First-principles data

Task: estimate the LAK on r2SCAN geometries result for an O atom (bonded to 1 In and 3 Zn; 3.16 Å from the defect) at an O vacancy (charge +2; the missing O was bonded to 5 Zn; nearest metals Zn at 2.0 Å, Zn at 2.1 Å, Zn at 2.1 Å, Zn at 2.5 Å and Zn at 2.5 Å) in amorphous In-Zn oxide (In:Zn = 1:2) (remark: such values missed their lab check; a learned potential made the glass; includes a lasting rearrangement of the glass).
Answer: electric quadrupole coupling constant C_Q of the O-17 nucleus 2.21 MHz